Simulation summary

PBEsol on rescaled r²SCAN geometries run on Ru (P63/mmc), cleavage through a sheet of Fe on Ru sites in the (0001) plane, 3.95 Fe per nm² or 1 per 4 primitive cells of the plane, neutral cell, cut between atomic planes 2.13 Å apart (remark: the same calculation in r2SCAN missed its lab check; may be of another magnetic state) finished: change in relaxed cleavage energy per iron atom (energy of segregation from the crystal to the cleaved surface, negative means embrittlement) = -0.20 eV, relative shift of the relaxed separation work from the pure-crystal value = -2.1 %